gaseous Mo(OMe)3, name: trimethoxomolybdenum by ωB97M-V without VV10//ωB97X-D3(BJ) (remark: not checked against measurements) => mean electronic polarisability at zero frequency 14.2 Å³
gaseous Si(OMe)3(OAc), name: (acetato)trimethoxysilane by ωB97M-V without VV10//ωB97X-D3(BJ) (remark: not checked against measurements) => mean electronic polarisability at zero frequency 15.0 Å³
gaseous MnCpF, name: (cyclopentadienyl)fluoromanganese by ωB97M-V without VV10//ωB97X-D3(BJ) (remark: not checked against measurements) => mean electronic polarisability at zero frequency 11.3 Å³
gaseous NbOF, name: fluorooxoniobium by ωB97M-V without VV10//ωB97X-D3(BJ) (remark: not checked against measurements) => mean electronic polarisability at zero frequency 8.95 Å³